DFT results

DFT (r2SCAN) predicts that monoclinic Cu₄Ag₃ (space group C2/m, #12) has an avg. Im ε_inter for λ from 800 to 2500 nm of 9.4.
DFT (r2SCAN) gives IrAlSi (space group Pmn21) an avg. Im ε_inter for λ from 800 to 2500 nm of 12.
DFT (r2SCAN) gives orthorhombic Ta₂NiB₃ (space group Fmmm, #69) an avg. Im ε_inter for λ from 800 to 2500 nm of 35.
DFT (r2SCAN) predicts that orthorhombic ScPd₅Au₆ (space group Immm, #71) has an avg. Im ε_inter for λ from 800 to 2500 nm of 31.
DFT (r2SCAN) gives monoclinic Sr₂AuGe₂ (space group C2/m, #12) an avg. Im ε_inter for λ from 800 to 2500 nm of 14.
r2SCAN+rVV10 predicts that tetragonal Y₂CuSb₄ (space group P4̄m2, #115) has an avg. Im ε_inter for λ from 800 to 2500 nm of 19.
DFT (r2SCAN) gives tetragonal ordered Ta₁.₅Nb₀.₅Mn (space group P4/mmm, #123) an avg. Im ε_inter for λ from 800 to 2500 nm of 33.
DFT (r2SCAN) predicts that Zr3Ni4Ge2Si2 (space group Immm) has an avg. Im ε_inter for λ from 800 to 2500 nm of 32.
DFT (r2SCAN) predicts that rhombohedral La₂RhAg (space group R3m, #160) has an avg. Im ε_inter for λ from 800 to 2500 nm of 32.
DFT (r2SCAN) gives tetragonal Ti₃VRu₂ (space group P4/mmm, #123) an avg. Im ε_inter for λ from 800 to 2500 nm of 26.
DFT (r2SCAN) predicts that tetragonal La₃Pd₂B₂N₃ (space group I4/mmm, #139) has an avg. Im ε_inter for λ from 800 to 2500 nm of 12.
r2SCAN+rVV10 predicts that orthorhombic La₄SnSe₂S (space group Imma, #74) has an avg. Im ε_inter for λ from 800 to 2500 nm of 9.0.